DFT results

Ge(111), with one H on each top Ge atom, reaction Ge-H* + SiH3(NiPr2) → Ge-SiH3* + HNiPr2 (ligand exchange on a hydrogen-ended surface), 1.25 nm² cell / r²SCAN+rVV10 (remark: not checked against measurements; a lower path may exist) / activation barrier (from the adsorbed state): 0.67 eV / transition-state energy (relative to the separated reactants): 0.25 eV / reverse barrier (from the adsorbed products): 0.53 eV / overall barrier (largest rise from any state to a later one, desorption included): 0.67 eV
amorphous Ga-Zn oxide (Ga:Zn = 1:5), O atom (bonded to 2 Ga and 1 Zn; 3.18 Å from the defect) at interstitial H (charge -1; as H on metal; nearest metals Zn at 1.6 Å, Zn at 1.8 Å, Zn at 3.1 Å, Zn at 3.2 Å and Ga at 3.3 Å) / r²SCAN (remark: such values missed their lab check; a learned potential made the glass; usually not the lowest form at this charge; the sign means little, as η is near 1) / quadrupole coupling C_Q of ¹⁷O: -4.52 MHz / field-gradient asymmetry η: 0.98